Ti4As3 (I-43d)
functional: DFT (r2SCAN)
unit-cell parameter a: 7.662 Å

monoclinic Br1 I3 Mg2 (Pm), two-dimensional (2D) nanosheet, 3 layers
functional: r2SCAN+D3(BJ)
electron affinity χ: 2.41 eV